Formula & Symmetry & System & Theory & Remark & E_f [eV per atom] & observed \\
\hline
4H-zinc sulfide & - & - & r2SCAN & - & -0.98 & ZnS (F-43m): formation enthalpy -205.98 kJ/mol (298 K, more stable of two crystalline forms) \\
W3MoO8 & P-6m2 & - & r²SCAN+rVV10 & - & -2.09 & - \\
rhombohedral SnSi4C5 & R3m & - & PBE & - & 0.05 & - \\
NiSnH3 & Cmcm & - & PBE+D3(BJ) & - & 0.12 & - \\
rhombohedral GaAlPSb & R3m & - & PBEsol & - & -0.25 & - \\
orthorhombic ZrTiSi4 & Amm2 & - & PBE & - & -0.61 & - \\
rhombohedral In2BAl2As5 & R3m & - & r2SCAN & - & -0.23 & - \\
orthorhombic Ag2CdFeF7 & Imma & - & PBE+U & - & -2.08 & - \\
SnPb3S2Se2 & - & sheet & PBEsol & - & -0.45 & - \\
Zr3HfS8 & R-3m & - & PBE & doubtful: it includes the strain energy of another functional's geometry & -1.35 & - \\
trigonal Pb6C5Ge & P3m1 & - & rVV10 & - & 1.28 & - \\
Cd3PbS3Se & P3m1 & - & r2SCAN & doubtful: it includes the strain energy of another functional's geometry & -0.70 & - \\
trigonal ScGaAlN3 & P3m1 & - & PBE & - & -0.98 & - \\
trigonal Sr3SnSe & P3m1 & - & r2SCAN & - & -1.04 & - \\
monoclinic Ru5Pt3Ni2 & P2/m & - & r2SCAN & doubtful: it includes the strain energy of another functional's geometry & 0.14 & - \\
monoclinic HfNb2MoN4 & P2/m & - & PW91 & doubtful: it includes the strain energy of another functional's geometry & -0.97 & - \\
orthorhombic Hf2VRu3Si3 & Amm2 & - & optB88-vdW & doubtful: it includes the strain energy of another functional's geometry & -0.70 & - \\
rhombohedral HfTi3O8 & R-3m & - & PBEsol & - & -3.02 & - \\
pre-perovskite lead titanate & - & - & r2SCAN & doubtful: it includes the strain energy of another functional's geometry & -2.59 & PbTiO3 (P4mm): formation enthalpy -1195 kJ/mol (298 K) \\
trigonal HfZrTi2Cr8 & P3m1 & - & PBEsol & doubtful: it includes the strain energy of another functional's geometry & -0.05 & - \\
In3PAs2 & I-4m2 & - & PBE & - & -0.23 & - \\
tetragonal Ba2CdSnH8 & P4mm & - & PBE+D3(BJ) & - & -0.17 & - \\
tetragonal ScPS4 (scandium thiophosphate) & I-4 & - & PET-OMAD-S+D3(BJ) (machine-learned potential) & - & -0.93 & - \\
orthorhombic Ba2TiSnO6 & Pmm2 & - & r2SCAN & doubtful: it includes the strain energy of another functional's geometry & -2.94 & - \\
rhombohedral In4GaP3As2 & R3m & - & PBEsol & - & -0.19 & - \\
tetragonal B2NSb & P-4m2 & - & WC & - & 0.57 & - \\
Ag5NBr2 & R-3m & - & MACE-MPA-0 (machine-learned potential) & - & 0.25 & - \\
tetragonal ZrSi4C5 & I-4 & - & SevenNet-l3i5 (machine-learned potential) & - & -0.19 & - \\
tetragonal FeRu3Zn2Pb2 & I4mm & - & LDA & doubtful: it includes the strain energy of another functional's geometry & 0.42 & - \\
monoclinic BaLa3Cr4O12 & Pm & - & PBE+U & - & -3.02 & - \\
monoclinic FeCoSi2 & P21 & - & SevenNet-l3i5 (machine-learned potential) & - & -0.59 & - \\
trigonal In2BPSb2 & P3m1 & - & PBEsol+D3(BJ) & - & 0.28 & - \\